Simulation summary

1. Ga5AlN2P4 (P3m1), -0.8% biaxial strain in the (11-20) plane: r²SCAN softest optical mode frequency at q = 0 (negative if unstable) 52.78 cm-1
2. Cs2NaHgF6 (Fm-3m), at 4 GPa: HSE softest optical mode frequency at q = 0 (negative if unstable) -495.2 cm-1
3. LaLiOSe (P4/nmm): r²SCAN softest optical mode frequency at q = 0 (negative if unstable) 68.51 cm-1, average ε∞ 5.085, zero-frequency electronic refractive index (directional average) 2.255, refractive index difference ne − no -0.074
4. Hf2SnSiO8 (Cmm2): GGA-PBEsol softest optical mode frequency at q = 0 (negative if unstable) 64.16 cm-1, average ε∞ 4.572, zero-frequency electronic refractive index (directional average) 2.138
5. alpha-V2O5 (Pmmn): GGA-PBEsol softest optical mode frequency at q = 0 (negative if unstable) 63.02 cm-1, average ε∞ 5.456, zero-frequency electronic refractive index (directional average) 2.336 [observed: electronic permittivity 4, refractive index 2.42]
6. Ba2Au3Ge (Pmm2): GGA-PBEsol softest optical mode frequency at q = 0 (negative if unstable) 46.20 cm-1
7. AgPtAs (F-43m): HSE03+SOC softest optical mode frequency at q = 0 (negative if unstable) 128.2 cm-1
8. gold zinc tin sulfide Au2ZnSnS4 (I-42m): GGA-PBEsol softest optical mode frequency at q = 0 (negative if unstable) -35.19 cm-1
9. cadmium mercury telluride CdHgTe2 (P-4m2): r²SCAN softest optical mode frequency at q = 0 (negative if unstable) 22.80 cm-1, mean phonon thermal conductivity κph at a temperature of 300 K 1.311 W/(m·K), κph(300 K) perpendicular to the c axis 1.335 W/(m·K), mean κ_lat of the monoisotopic crystal at T = 300 K 1.316 W/(m·K)
10. scandium indium nitride ScInN2 (Pmn21): PET-MAD-S 1.6 (machine-learned potential) softest optical mode frequency at q = 0 (negative if unstable) 98.62 cm-1
11. zirconium nickel silicide ZrNi2Si2 (I4/mmm), (001)-plane biaxial strain: +2.4%: DFT-LDA softest optical mode frequency at q = 0 (negative if unstable) 158.4 cm-1
12. copper zinc lead selenide Cu2ZnPbSe4 (I-4): GGA-PBEsol softest optical mode frequency at q = 0 (negative if unstable) 55.72 cm-1, mean phonon thermal conductivity κph at a temperature of 300 K 4.930 W/(m·K), κph(300 K) perpendicular to the c axis 4.977 W/(m·K), c-axis κ_lat at 300 K 4.836 W/(m·K), mean κ_lat of the monoisotopic crystal at T = 300 K 4.973 W/(m·K)